First-principles data

We ran r2SCAN on Sc₄NiAu₂Zn [R3̄m] and found that its Zn NQCC (absolute value) is 3.66 MHz and its highest ν_NQR(Zn) is 1.10 MHz.